DFT results

## AgGaGe2O6 (C2/c)
r²SCAN results
E_f: -1.57 eV/atom

## MgIn2Se2S2 (R-3m)
r²SCAN+rVV10 results
incompressibility: 35 GPa

## Y4BiTeSe2 (P2/m, no. 10)
r²SCAN+rVV10 results
shortest Y–Se bond length: 2.86 angstrom
shortest Y–Bi bond length: 3.09 angstrom
shortest Y–Te bond length: 3.12 angstrom

## Sr2AuZn4Al3 (P-4m2, no. 115)
r²SCAN results
volume per atom: 20.8 Å³/atom

## NaTl3Cr2O8 (P-3m1, no. 164)
r²SCAN results
calculated VBM–CBM gap: 2.56 eV

## Bi17W3O33 (P1, no. 1)
r²SCAN+U results
average partial charge on bismuth by Bader partitioning: 1.86 e
average partial charge on tungsten by Bader partitioning: 3.01 e
average partial charge on oxygen by Bader partitioning: -1.23 e

## RhIr2Ga4 (I4/mmm, no. 139)
r²SCAN results
R at λ = 450 nm: 55 %
R at λ = 550 nm: 53 %
R at λ = 633 nm: 50 %
R at λ = 650 nm: 49 %

## BaWS4 (I41/a, no. 88)
r²SCAN+rVV10 results
shortest W–S bond length: 2.19 angstrom
shortest Ba–S bond length: 3.22 angstrom

## Ca2Cu3Ga2 (C2/m, no. 12)
r²SCAN results
bare Drude plasma energy: 4.15 eV
lowest bare plasma energy over all polarisations: 2.59 eV
lowest plasmon frequency: 12.15 eV
−ε′/ε″ (633 nm): 0.62
solar absorptance at zero transmittance: 36 %
visible light transmittance of a 10 nm film: 36 %

## Mo2ZnC (R3m)
r²SCAN results
incompressibility: 195 GPa

## CuAl5Te8 (C2)
r²SCAN+rVV10 results
incompressibility: 38 GPa

## Mg4CdTe5 (P3m1, no. 156)
r²SCAN+rVV10 results
C11: 57.5 GPa
C12: 32.8 GPa
C13: 27.0 GPa
C33: 64.1 GPa
C44: 11.0 GPa
C14: 0.0 GPa